Simulation summary

CdPb2HgSTe3 [Pm] by DFT (LDA) (remark: doubtful: it includes the strain energy of another functional's geometry) -> formation enthalpy -0.2 eV per atom
CuHf2As3 [P-4m2] by r²SCAN+SOC -> formation enthalpy -0.7 eV per atom
Ti2NiB2 [Cmmm] by TM (remark: doubtful: it includes the strain energy of another functional's geometry) -> formation enthalpy -0.8 eV per atom
Ag3Si [C2/m] by DFT (LDA) (remark: doubtful: it includes the strain energy of another functional's geometry) -> formation enthalpy 0.1 eV per atom